First-principles data

Formula & Space group & System & Theory & Remark & EA [eV] \\
\hline
BaBiS2F & P4/nmm, no. 129 & (1 0 0) slab, 8.4 Å film & vdW-DF3-opt1 & - & 4.2 \\
Cs2ThH2S4 & P-1, no. 2 & (1 1 0) slab, 13.1 Å film & PBEsol & - & 2.3 \\
ordered Rb0.5K0.5C & Pnma, no. 62 & (0 1 0) slab, 11.4 Å film & r2SCAN+D3(BJ)-ATM & - & 0.5 \\
YGaSe2 & R-3m & (11-20) surface, 8.1 Å film & HSE06 & - & 2.8 \\
Ba4PI5 & C2/m, no. 12 & (1 0 0) slab, 10.1 Å film & optB88-vdW & - & 2.7 \\
Li3YAs2 & - & (10-10) film, about 11 Å thick (on the ordered crystal's own axes) & r2SCAN & - & 3.5 \\
ordered GaP0.5Sb0.5 & I-42d, no. 122 & (1 1 0) slab, 12.3 Å film & r2SCAN & - & 4.0 \\
KLi2AsBr6 & R-3, no. 148 & (11-20) slab, 13.4 Å film & HSE03 & - & 3.8 \\
K2LiGaAs2 & Cmce, no. 64 & (1 1 0) slab, 14.4 Å film & optB88-vdW & - & 2.7 \\
ordered Sr0.2Ca0.8S & C2/m, no. 12 & (1 1 0) slab, 11.4 Å film & PBEsol & - & 2.5 \\
SrAuP & P63/mmc, no. 194 & (11-20) slab, 8.6 Å film & mTASK & - & 1.9 \\
AgHg2BSe4 & I-4 & (100) surface, 14.4 Å film & LDA & - & 5.3 \\
Cs2RhF4Cl2 & I4/mmm, no. 139 & (1 0 0) slab, 13.8 Å film & HSE03 & - & 5.6 \\
ScAgSe2 & P212121, no. 19 & (1 0 0) slab, 7.9 Å film & HSE06 & - & 3.6 \\
Cs2CaI4 & I4/mmm & (100) surface, 6.0 Å film & HSE06 & - & 1.5 \\
Pb2SnSe3 & Cmmm, no. 65 & (1 0 0) slab, 9.1 Å film & r2SCAN & - & 3.6 \\
ordered HfS1.6Se0.4 & C2/m, no. 12 & ultrathin sheet, 2 layers & mTASK & - & 4.5 \\
CsPO2H2 & Pnma & (100) surface, 12.7 Å film & PBEsol & - & 0.8 \\
CaThI6 & C2/m & sheet, 1 layer & HISS+SOC & - & 3.4 \\
ordered In0.5Ga0.5S & C2/c, no. 15 & (0 1 0) slab, 11.9 Å film & PBEsol & - & 5.2 \\
CaHgBr2 & R-3m & (11-20) surface, 6.2 Å film & LDA & - & 2.6 \\
ScI3 & R-3, no. 148 & ultrathin sheet, 4 layers & r2SCAN+D3(BJ) & - & 4.1 \\
Y2VAsO8 & I-4m2 & (100) surface, 10.6 Å film & PBEsol & - & 4.2 \\
SrPbSe2 & P4/mmm, no. 123 & (1 1 0) slab, 9.2 Å film & LDA & - & 3.7 \\
GaNbO4 & P2/c & (001) surface, 4.9 Å film & PBEsol & - & 4.4 \\
Pb2CdSnSe4 & R3m, no. 160 & (11-20) slab, 4.2 Å film & HSE06 & - & 3.1 \\
Li3Ba2TaN4 & C2/c, no. 15 & (0 0 1) slab, 14.4 Å film & BEEF-vdW & - & 2.0 \\
SnTeS4 & C2/m, no. 12 & ultrathin sheet, 5 layers & HSE06+D3 & doubtful: the cell may not be fully relaxed & 4.9 \\
ordered MgSe0.5Te0.5 & R3m, no. 160 & (11-20) slab, 19.7 Å film & r2SCAN & - & 3.2 \\
Ag2TeI4 & I4/m, no. 87 & (1 0 0) slab, 12.0 Å film & WC & - & 5.1 \\
GeTe & - & Se_{Te} center in a sheet, 11.1% Se & HISS+SOC & doubtful & 3.5 \\
Ba2Ag2CoO2Se2 & I4/mmm & (100) surface, 4.0 Å film & HSE06 & doubtful & 2.3 \\